Q: What does rev-vdW-DF2//r²SCAN+rVV10 give for the etch step *TaF3 + *F → TaF4(g) (the Ta is an adatom, and takes F from the terrace) on Ta(110) with 3.3×10¹⁴ F/cm² on its terrace (1.23 nm² cell) (remark: not checked against measurements; a lower path may exist; its electronic state is in doubt)?
A: The activation barrier relative to the initial state is 0.75 eV.